DFT results

Crystal  Symmetry  Functional  Result
K2MoBr6  P4/mnc  r2SCAN+rVV10  magnetic moment 0.0 μB/atom
Pb6MgGe7O21  R-3  r2SCAN+rVV10  shear modulus 35 GPa; Young's modulus 86 GPa